compound & symmetry & system & theory & remark & heat of formation [eV/atom] & experimental value \\
\hline
CoNiSi4 & R-3m & - & SevenNet-l3i5 (machine-learned potential) & - & -0.45 & - \\
CdMnSeTe & #160 & - & DFT-PBE & not the ground state; doubtful: it includes the strain energy of another functional's geometry & -0.43 & - \\
GdAl2GaO6 & #8 & - & MACE-MPA-0 (machine-learned potential) & - & -2.88 & - \\
Li3SbO4 & #139 & - & DFT (r2SCAN) & - & -1.97 & - \\
ordered In1.5Ga0.5O3 & #146 & - & DFT-PBEsol & - & -1.72 & - \\
GeSc2SeTe3 & #44 & - & optB86b-vdW & doubtful: it includes the strain energy of another functional's geometry & -0.92 & - \\
In6TeSSe4 & #8 & - & PBE+D3(BJ) & - & -0.46 & - \\
Sn3S2Se4 & #8 & sheet, 1-layer slab & DFT (LDA) & - & -0.32 & - \\
InAlBN3 & #8 & - & WC & doubtful: it includes the strain energy of another functional's geometry & -0.59 & - \\
Hf2ZrTi2N5 & C2/m & - & DFT (r2SCAN) & - & -1.89 & - \\
ordered Ba2Hg0.5Cd0.5Sn & #166 & - & PET-MAD-S 1.6 (machine-learned potential) & - & -0.69 & - \\
huanzalaite (MgWO4) & - & - & DFT-PBEsol & doubtful: it includes the strain energy of another functional's geometry & -2.48 & formation enthalpy = -345.2 kcal/mol (298 K) \\
Ti2CuAl & Pmmm & - & DFT-PBE & - & -0.23 & - \\
NbWS2Se2 & #8 & - & PBE+D3(BJ) & - & -0.88 & - \\
ordered ZrTe0.5Se1.5 & - & sheet & DFT-PBEsol & - & -1.20 & - \\
ordered Sc0.8Al0.2N & #12 & - & DFT-PBEsol & - & -1.86 & - \\
rock-salt BaO & - & - & r2SCAN+D3(BJ) & - & -2.77 & formation enthalpy = -548 kJ/mol (298.15 K) \\
In4Se3S & Cm & - & PET-OMAD-S+D3(BJ) (machine-learned potential) & - & -0.47 & - \\
ordered Ge0.25Sn0.25Si0.5O2 & #47 & - & SevenNet-0 (machine-learned potential) & - & -2.00 & - \\
HfZrSn2S8 & C222 & - & DFT-PBEsol & - & -0.81 & - \\
ordered LiTa0.5Nb0.5O3 & #146 & - & DFT-PBE & - & -2.64 & - \\
Ga2AlN2P & #8 & - & DFT-PBE & - & -0.45 & - \\
SnSe2 & #227 & - & DFT (r2SCAN) & doubtful: it includes the strain energy of another functional's geometry & -0.42 & SnSe2 (P-3m1): formation enthalpy = -124.7 kJ/mol, or -0.4308 eV/atom (298 K) \\
ordered CaAs2.5P0.5 & #8 & - & TPSS & doubtful: it includes the strain energy of another functional's geometry & -0.63 & - \\
SnSi2CGe2 & Imm2 & - & WC & doubtful: it includes the strain energy of another functional's geometry & 0.19 & - \\
Mo3SiC4 & #215 & - & DFT-PBE & - & 0.42 & - \\
ordered W0.5Mo0.5SSe & #6 & - & PBE+D3(BJ) & - & -0.81 & - \\
TaW2Mo & #35 & - & DFT (r2SCAN) & doubtful: it includes the strain energy of another functional's geometry & -0.06 & - \\
TiPd3Si3Ge & #6 & - & PET-OMAD-S (machine-learned potential) & - & -0.53 & - \\
ordered Mg0.5Zn0.5O & #59 & - & MACE-MPA-0 (machine-learned potential) & - & -2.13 & - \\
CsRbSr2Cl6 & Amm2 & - & PBE+D3(BJ) & - & -2.43 & - \\
Bi4AsTeSe3Br & #8 & - & PBEsol+D3(BJ) & - & -0.32 & - \\